compound; space group; system; method; remark; result; lab value
GeSi5N8; R-3m; at 9 GPa; AM05; -; electron effective mass 0.33 m_e; -
tetragonal platinum monoxide; -; -; r²SCAN; -; minimum optical phonon frequency ω_min at the Γ point (imaginary modes negative) 135.6 cm^-1; -
orthorhombic BaPbTi2O6; Imm2; -1.5% biaxial strain in the (001) plane, other dimensions held; PBE; -; mean in-plane normal stress in the tension-positive convention -5.120 GPa; -
orthorhombic ordered In0.5Ga0.5Te; I222; -; HSEsol; doubtful: the k-points may have missed a band edge, or a crossing of bands; calculated smallest valence-to-conduction band gap at the same k-point 0.478 eV; -
alpha-quartz silicon dioxide; -; -; SevenNet-l3i5 (machine-learned potential); -; formation enthalpy -2.8 eV/atom; formation enthalpy = -910.9 kJ/mol, or -3.147 eV/atom (low quartz (α-quartz), 298 K)
orthorhombic PTO; Amm2; -; MS2; -; calculated smallest valence-to-conduction band gap at the same k-point 2.050 eV; -
NaRbAu2; Fm-3m; -; PBE; without LO-TO splitting; highest-frequency Γ mode without LO–TO splitting 102 cm^-1; -
orthorhombic MgCdGa2Al2O8; Imm2; +2% uniaxial strain along [100], other dimensions held; r²SCAN; -; "average nearest-neighbour interatomic distance 1.962 angstrom; shortest O–X distance (X in the first shell) 1.907 angstrom; largest O–ligand distance in the first coordination shell 2.111 angstrom"; -